At the HSE06 level, an As dangling bond (back-bonded to two Ga and one Al) near the Al₂O₃/As-terminated GaAs(001) interface (1.0 Å into the GaAs from interface 2, the lower As-terminated (001) face of GaAs against Al2O3, total charge +1, reaction: among the atoms of As-H, a step that breaks As-H and forms As-H and As-As) (remark: one path at one site in one model; not checked against measurements) shows an energy of the initial state relative to the neutral passivated site alone and a hole at the valence edge of GaAs of -0.11 eV.